* La4Ag3Au (space group Pm): r²SCAN density of states within about 0.4 eV of the Fermi level 0.897 states/eV per atom, energy of mixing from LaAu and LaAg in the Pnma structure -2.233 meV/atom
* rhombohedral CMgN$_2$ (space group R$\bar{3}$m, No. 166), Zr dopant on a Mg site, substituted fraction x = 1/16: GGA-PBEsol net spin moment of the cell 1.998 μB, largest spin moment on one atom 0.866 μB
* tetragonal MgPt$_6$Sn (space group P4/mmm, No. 123), neutral vacant Pt site (next to 4 Mg and 8 Pt), 32-site supercell: r²SCAN mean outward shift of the defect site's first shell of neighbours -0.040 Å, largest shift of a host atom 0.101 Å
* MoSi2-type PdTi$_2$, Y dopant on a Ti site, substituted fraction x = 1/18: r²SCAN density of states within about 0.4 eV of the Fermi level 0.727 states/eV per atom
* Ca4LaY3Ir4Zn4 (space group C2): optB88-vdW density of states within about 0.4 eV of the Fermi level 0.634 states/eV per atom
* (11$\bar{2}$0) rhombohedral BiKSeTe surface (space group R3m, No. 160), d$_{slab}$ = 6.6 Å: r2SCAN+D4 electron affinity 3.34 eV
* tetragonal HfPd$_2$Pt (space group P4/mmm, No. 123), neutral vacant Hf site, 32-site supercell: GGA-PBEsol density of states within about 0.4 eV of the Fermi level 0.492 states/eV per atom
* monoclinic Ag$_2$Al$_2$S$_3$Te (space group C2, No. 5): r²SCAN lattice constant a 12.03 Å, lattice constant b 5.794 Å, lattice constant c 6.031 Å
* monoclinic Ag$_3$Ga$_8$Y$_3$ (space group C2/m, No. 12), Lu dopant on an Y site (17-fold site), substituted fraction x = 1/6: r2SCAN+SOC (remark: doubtful: it includes the strain energy of another functional's geometry) substitution energy 0.38 eV
* (110) cubic InMgRhZr surface (space group F$\bar{4}$3m, No. 216), d$_{slab}$ = 11.6 Å: MS-B86bl (remark: doubtful: it includes the strain energy of another functional's geometry) surface energy 1.45 J/m2
* monoclinic Pb$_6$S$_3$Sn$_2$Te$_5$ (space group Cm, No. 8): BEEF-vdW (remark: doubtful: it includes the strain energy of another functional's geometry) energy of formation -0.43 eV/atom
* cubic NbO (space group Pm$\bar{3}$m, No. 221), In dopant on a Nb site, substituted fraction x = 1/12: r²SCAN density of states within about 0.4 eV of the Fermi level 0.322 states/eV per atom
* tetragonal Ba$_2$H$_6$LiNa (space group P4/mmm, No. 123), neutral vacant Na site, 40-atom cell, chemical potentials of the pure elements: HSE (remark: doubtful: it includes the strain energy of another functional's geometry) defect formation energy 3.35 eV
* tetragonal Co$_2$GaNb$_2$Sb (space group I$\bar{4}$2d, No. 122): SevenNet-l3i5+D3(BJ) (machine-learned potential) elastic constant C44 26.98 GPa, Poisson's ratio (Hill average) 0.395, longitudinal speed of sound in a polycrystal 5.269 km/s, transverse speed of sound in a polycrystal 2.192 km/s, elastic Debye temperature 289.7 K
* Ag$_3$Au$_2$Zn$_6$, (001) thin film, ca. 10 Å thick, in the ordered crystal's own setting: HSE work function 4.48 eV
* (001) orthorhombic GeHfO$_8$Ti$_2$ surface (space group Immm, No. 71), d$_{slab}$ = 9.8 Å: HISS computed smallest direct gap 3.860 eV
* CuFeSb, (100) thin film, t ≈ 8 Å, outermost Cu atoms replaced with Au: PBEsol+DMFT largest lasting moment of a d shell in the paramagnet 2.180 μB, largest instantaneous moment of a d shell 2.492 μB
* LaSc2NO2 (space group P-3m1), (11-20) surface, 4.8 Å film: r²SCAN surface energy 1.98 J/m2
* (100) tetragonal CoFePd$_2$ surface (space group I4/mmm, No. 139), d$_{slab}$ = 5.6 Å: HSE (remark: doubtful: the cells may be in different spin or electronic states, so their differences needn't come from the stated change) density of states within about 0.2 eV of the Fermi level 0.306 states/eV per atom, spin polarisation near the Fermi level -17.71 %
* tetragonal Sc$_2$Te (space group I4/mmm, No. 139), neutral Sc antisite on the Te site, 30-atom simulation cell, Sc-rich chemical potentials: PET-OMat-S (machine-learned potential) defect formation energy 1.40 eV
* rhombohedral As$_3$O$_{12}$SbSc$_4$ (space group R3m, No. 160): HSE12s (remark: doubtful: it includes the strain energy of another functional's geometry) energy of mixing from ScAsO3 and ScSbO3 in the R3m structure 2.655 meV/atom
* cubic Cu$_6$MoO$_8$ (space group Pm$\bar{3}$, No. 200), P dopant on an O site, substituted fraction x = 1/16: r²SCAN (remark: doubtful: the cells may be in different spin or electronic states, so their differences needn't come from the stated change) density of states within about 0.4 eV of the Fermi level 0.376 states/eV per atom, spin polarisation near the Fermi level -14.98 %, net spin moment of the cell 2.948 μB
* Ti3AgTe6 (space group R-3), (11-20) surface, 6.6 Å film: HSEsol work function 4.77 eV
* (11$\bar{2}$0) rhombohedral AuNiPd$_2$ surface (space group R$\bar{3}$m, No. 166), d$_{slab}$ = 6.9 Å: GGA-PBEsol net moment 0.32 μB/atom
* Mg2Au9 (space group C2/m): SevenNet-0 (machine-learned potential) shear modulus (Hill average) 8.86 GPa, Young's modulus (Hill average) 25.93 GPa, Poisson's ratio (Hill average) 0.463, longitudinal speed of sound in a polycrystal 2.906 km/s, transverse speed of sound in a polycrystal 0.762 km/s, elastic Debye temperature 98.77 K
* (100) monoclinic MgPb$_4$Se$_5$ surface (space group C2/m, No. 12), d$_{slab}$ = 12.2 Å: r²SCAN electron affinity 3.29 eV
* monoclinic O$_8$P$_2$SrV (space group C2/m, No. 12), N dopant on an O site (site 2 of 3), substituted fraction x = 1/24: GGA-PBEsol lattice constant a 7.989 Å, lattice constant b 5.168 Å, lattice constant c 7.379 Å, mean distance from the doped site to its nearest neighbour 1.541 Å, change in volume per atom 0.499 %
* (10$\bar{1}$0) hexagonal PdZn$_5$ surface (space group P$\bar{6}$2m, No. 189), d$_{slab}$ = 8.2 Å: GGA-PBEsol surface energy 1.11 J/m2
* (100) monoclinic GaI$_5$Na$_4$ surface (space group C2/m, No. 12), d$_{slab}$ = 19.7 Å: LDA (remark: doubtful: it includes the strain energy of another functional's geometry) surface energy 0.32 J/m2
* Mg4AlNbO8 (space group F-43m), neutral Mg vacancy, 56-atom cell, from the pure elements: GGA-PBEsol defect formation energy 8.27 eV
* (10$\bar{1}$0) hexagonal Pd$_6$Sb$_2$Sn surface (space group P$\bar{6}$2m, No. 189), d$_{slab}$ = 6.4 Å: HSE work function 4.48 eV
* (010) monoclinic Al$_4$AsPSb$_2$ surface (space group Cm, No. 8), d$_{slab}$ = 8.3 Å: HSEsol ionization energy 5.63 eV